{"formula": "BaTiP2", "sg": "R-3m", "xc": "PET-MAD-S 1.6 (machine-learned potential)", "Voigt–Reuss–Hill shear modulus [GPa]": 48.78, "Young's modulus (Voigt–Reuss–Hill average) [GPa]": 119.9, "stiffness matrix element C11 [GPa]": 126.2, "stiffness matrix element C12 [GPa]": 35.37, "stiffness matrix element C13 [GPa]": 45.38, "stiffness matrix element C33 [GPa]": 166.9}
{"formula": "Sc5PSe4", "sg": "I4/m", "xc": "SevenNet-l3i5 (machine-learned potential)", "Voigt–Reuss–Hill shear modulus [GPa]": 39.06, "Young's modulus (Voigt–Reuss–Hill average) [GPa]": 102.4, "stiffness matrix element C11 [GPa]": 155.7, "stiffness matrix element C12 [GPa]": 63.77, "stiffness matrix element C13 [GPa]": 48.41, "stiffness matrix element C33 [GPa]": 181.9}
{"formula": "MgTi3Fe4", "sg": "R-3m", "xc": "SevenNet-0 (machine-learned potential)", "Voigt–Reuss–Hill shear modulus [GPa]": 33.87, "Young's modulus (Voigt–Reuss–Hill average) [GPa]": 94.47, "stiffness matrix element C11 [GPa]": 170.4, "stiffness matrix element C12 [GPa]": 108.5, "stiffness matrix element C13 [GPa]": 153.5, "stiffness matrix element C33 [GPa]": 281.2}
{"formula": "Ru2AgNiAl4", "sg": "P4mm", "xc": "PET-OMat-S (machine-learned potential)", "Voigt–Reuss–Hill shear modulus [GPa]": 65.09, "Young's modulus (Voigt–Reuss–Hill average) [GPa]": 169.1, "stiffness matrix element C11 [GPa]": 234.9, "stiffness matrix element C12 [GPa]": 104.1, "stiffness matrix element C13 [GPa]": 116.8, "stiffness matrix element C33 [GPa]": 149.8}
{"formula": "SrPb2SnTe3S", "sg": "Pm", "xc": "PET-MAD-S 1.6 (machine-learned potential)", "Voigt–Reuss–Hill shear modulus [GPa]": 17.75, "Young's modulus (Voigt–Reuss–Hill average) [GPa]": 45.20, "Voigt-Reuss-Hill Poisson ratio ν_VRH": 0.273, "polycrystalline longitudinal sound velocity [km s⁻¹]": 2.985, "transverse elastic wave velocity in the polycrystal [km s⁻¹]": 1.667, "Debye temperature from elastic constants [K]": 171.1}
{"formula": "Fe3Co3PdNi5", "sg": "Pmm2", "xc": "EAM (force field)", "Voigt–Reuss–Hill shear modulus [GPa]": 56.86, "Young's modulus (Voigt–Reuss–Hill average) [GPa]": 152.1, "Voigt-Reuss-Hill Poisson ratio ν_VRH": 0.338, "polycrystalline longitudinal sound velocity [km s⁻¹]": 5.096, "transverse elastic wave velocity in the polycrystal [km s⁻¹]": 2.523, "Debye temperature from elastic constants [K]": 373.2}
{"formula": "Pb3Te4", "sg": "C2/m", "xc": "MACE-MPA-0 (machine-learned potential)", "Voigt–Reuss–Hill shear modulus [GPa]": 10.98, "Young's modulus (Voigt–Reuss–Hill average) [GPa]": 28.99, "Voigt-Reuss-Hill Poisson ratio ν_VRH": 0.320, "polycrystalline longitudinal sound velocity [km s⁻¹]": 2.365, "transverse elastic wave velocity in the polycrystal [km s⁻¹]": 1.217, "Debye temperature from elastic constants [K]": 122.6}
{"formula": "PdCoNi6", "sg": "Pmm2", "xc": "MACE-MPA-0 (machine-learned potential)", "Voigt–Reuss–Hill shear modulus [GPa]": 81.52, "Young's modulus (Voigt–Reuss–Hill average) [GPa]": 215.4, "Voigt-Reuss-Hill Poisson ratio ν_VRH": 0.321, "polycrystalline longitudinal sound velocity [km s⁻¹]": 5.768, "transverse elastic wave velocity in the polycrystal [km s⁻¹]": 2.960, "Debye temperature from elastic constants [K]": 436.7}
{"formula": "Pd2Au2Sn", "sg": "P3m1", "xc": "MACE-MPA-0 (machine-learned potential)", "Voigt–Reuss–Hill shear modulus [GPa]": 8.70, "Young's modulus (Voigt–Reuss–Hill average) [GPa]": 25.40, "stiffness matrix element C11 [GPa]": 120.2, "stiffness matrix element C12 [GPa]": 113.2, "stiffness matrix element C13 [GPa]": 69.15, "stiffness matrix element C33 [GPa]": 198.8}
{"formula": "VCr2MgB4", "sg": "Pmmm", "xc": "SevenNet-l3i5 (machine-learned potential)", "Voigt–Reuss–Hill shear modulus [GPa]": 107.7, "Young's modulus (Voigt–Reuss–Hill average) [GPa]": 262.0, "Voigt-Reuss-Hill Poisson ratio ν_VRH": 0.217, "polycrystalline longitudinal sound velocity [km s⁻¹]": 7.787, "transverse elastic wave velocity in the polycrystal [km s⁻¹]": 4.682, "Debye temperature from elastic constants [K]": 730.4}
{"formula": "La3Al15Hf5O37", "sg": "Cc", "xc": "GGA-PBEsol", "remark": "doubtful: the cell isn't fully relaxed", "Voigt–Reuss–Hill shear modulus [GPa]": 68.82, "Young's modulus (Voigt–Reuss–Hill average) [GPa]": 176.2, "Voigt-Reuss-Hill Poisson ratio ν_VRH": 0.280, "polycrystalline longitudinal sound velocity [km s⁻¹]": 6.230, "transverse elastic wave velocity in the polycrystal [km s⁻¹]": 3.443}
{"formula": "Cs4MgCdGe2", "sg": "C2/m", "case": "with the lattice vectors of Cs4MgCdPb2", "xc": "r²SCAN", "Voigt–Reuss–Hill shear modulus [GPa]": 2.71, "Young's modulus (Voigt–Reuss–Hill average) [GPa]": 7.04, "Voigt-Reuss-Hill Poisson ratio ν_VRH": 0.299, "polycrystalline longitudinal sound velocity [km s⁻¹]": 1.647, "transverse elastic wave velocity in the polycrystal [km s⁻¹]": 0.881}
{"formula": "Cd2InSbO6", "sg": "R3", "case": "with the lattice vectors of Mg2InSbO6", "xc": "r²SCAN", "Voigt–Reuss–Hill shear modulus [GPa]": 70.63, "Young's modulus (Voigt–Reuss–Hill average) [GPa]": 195.9, "stiffness matrix element C11 [GPa]": 432.1, "stiffness matrix element C12 [GPa]": 306.7, "stiffness matrix element C13 [GPa]": 234.7}
{"formula": "Al2GeO", "sg": "I-42d", "xc": "SevenNet-l3i5 (machine-learned potential)", "Voigt–Reuss–Hill shear modulus [GPa]": 43.71, "Young's modulus (Voigt–Reuss–Hill average) [GPa]": 122.7, "stiffness matrix element C11 [GPa]": 275.2, "stiffness matrix element C12 [GPa]": 215.7, "stiffness matrix element C13 [GPa]": 166.9, "stiffness matrix element C33 [GPa]": 272.9}
{"formula": "Au2CdSiS2Se2", "sg": "C2", "xc": "r²SCAN", "Voigt–Reuss–Hill shear modulus [GPa]": 12.00, "Young's modulus (Voigt–Reuss–Hill average) [GPa]": 32.73, "Voigt-Reuss-Hill Poisson ratio ν_VRH": 0.364, "polycrystalline longitudinal sound velocity [km s⁻¹]": 2.919, "transverse elastic wave velocity in the polycrystal [km s⁻¹]": 1.350}
{"formula": "MgNi2Zn3Si2", "sg": "P3m1", "xc": "PET-OMat-S (machine-learned potential)", "Voigt–Reuss–Hill shear modulus [GPa]": 56.40, "Young's modulus (Voigt–Reuss–Hill average) [GPa]": 143.2, "stiffness matrix element C11 [GPa]": 222.9, "stiffness matrix element C12 [GPa]": 95.71, "stiffness matrix element C13 [GPa]": 47.59, "stiffness matrix element C33 [GPa]": 142.6}
{"formula": "HfZrTiN3", "sg": "P2/m", "xc": "PET-MAD-S 1.6 (machine-learned potential)", "Voigt–Reuss–Hill shear modulus [GPa]": 138.5, "Young's modulus (Voigt–Reuss–Hill average) [GPa]": 344.5, "Voigt-Reuss-Hill Poisson ratio ν_VRH": 0.244, "polycrystalline longitudinal sound velocity [km s⁻¹]": 6.762, "transverse elastic wave velocity in the polycrystal [km s⁻¹]": 3.936, "Debye temperature from elastic constants [K]": 582.2}
{"formula": "In5P2As3", "sg": "I-4m2", "xc": "PET-OMat-S (machine-learned potential)", "Voigt–Reuss–Hill shear modulus [GPa]": 28.06, "Young's modulus (Voigt–Reuss–Hill average) [GPa]": 71.34, "stiffness matrix element C11 [GPa]": 95.67, "stiffness matrix element C12 [GPa]": 20.45, "stiffness matrix element C13 [GPa]": 39.73, "stiffness matrix element C33 [GPa]": 76.27}
{"formula": "MgNbOsAl", "sg": "F-43m", "xc": "GGA-PBEsol", "Voigt–Reuss–Hill shear modulus [GPa]": 81.43, "Young's modulus (Voigt–Reuss–Hill average) [GPa]": 212.7, "stiffness matrix element C11 [GPa]": 240.4, "stiffness matrix element C12 [GPa]": 154.1, "stiffness matrix element C44 [GPa]": 124.5}
{"formula": "Ga4Al3Sb2As5", "sg": "R3m", "xc": "PET-OMAD-S (machine-learned potential)", "Voigt–Reuss–Hill shear modulus [GPa]": 32.70, "Young's modulus (Voigt–Reuss–Hill average) [GPa]": 82.68, "stiffness matrix element C11 [GPa]": 106.8, "stiffness matrix element C12 [GPa]": 35.90, "stiffness matrix element C13 [GPa]": 30.35, "stiffness matrix element C33 [GPa]": 119.5}
{"formula": "InAl2P3", "sg": "Imm2", "case": "on the lattice of InAl2As3", "xc": "GGA-PBEsol", "Voigt–Reuss–Hill shear modulus [GPa]": 38.74, "Young's modulus (Voigt–Reuss–Hill average) [GPa]": 91.37, "Voigt-Reuss-Hill Poisson ratio ν_VRH": 0.179, "polycrystalline longitudinal sound velocity [km s⁻¹]": 5.792, "transverse elastic wave velocity in the polycrystal [km s⁻¹]": 3.621}
{"formula": "MnCu7", "sg": "I4/mmm", "xc": "MACE-MPA-0 (machine-learned potential)", "Voigt–Reuss–Hill shear modulus [GPa]": 49.45, "Young's modulus (Voigt–Reuss–Hill average) [GPa]": 131.9, "highest zone-center phonon frequency of the computed cell [cm⁻¹]": 247.9, "Voigt-Reuss-Hill Poisson ratio ν_VRH": 0.334, "polycrystalline longitudinal sound velocity [km s⁻¹]": 4.862, "transverse elastic wave velocity in the polycrystal [km s⁻¹]": 2.430}
{"formula": "Ta5Mn2", "sg": "C2/m", "xc": "MACE-MPA-0 (machine-learned potential)", "Voigt–Reuss–Hill shear modulus [GPa]": 82.68, "Young's modulus (Voigt–Reuss–Hill average) [GPa]": 223.2, "Voigt-Reuss-Hill Poisson ratio ν_VRH": 0.350, "polycrystalline longitudinal sound velocity [km s⁻¹]": 4.872, "transverse elastic wave velocity in the polycrystal [km s⁻¹]": 2.341, "Debye temperature from elastic constants [K]": 311.3}
{"formula": "Ag4Cu5", "sg": "I4/mmm", "xc": "EAM (force field)", "remark": "doubtful: it relaxed to a cell whose proportions differ from the given one's by over 8%", "Voigt–Reuss–Hill shear modulus [GPa]": 28.27, "Young's modulus (Voigt–Reuss–Hill average) [GPa]": 78.46, "stiffness matrix element C11 [GPa]": 144.7, "stiffness matrix element C12 [GPa]": 85.36, "stiffness matrix element C13 [GPa]": 116.0, "stiffness matrix element C33 [GPa]": 135.1}